Computed values

| compound | system | theory | remark | calculated band centre of the majority-spin Pb s impurity band in the band gap above the VBM [eV] | calculated majority-spin Pb s in-gap band minimum relative to the VBM [eV] | calculated top of the majority-spin-channel Pb s defect band in the gap, referenced to the VBM [eV] | filling fraction of the majority-spin Pb s state in the bandgap [%] | Pb-projected weight of the majority-spin Pb s level within the bandgap [%] |
|---|---|---|---|---|---|---|---|---|
| crystalline InGaZnO4 (R3m) containing 7.7×10²⁰ cm⁻³ of substitutional Pb on 6.25% of the Ga positions | crystalline, Ga and Zn in distinct layers, ordered neutral dopants, lattice constants fixed at pristine r2SCAN values, SOC neglected | TASK on r2SCAN geometries | not checked against measurements | 1.50 | 1.36 | 1.53 | 100 | 35 |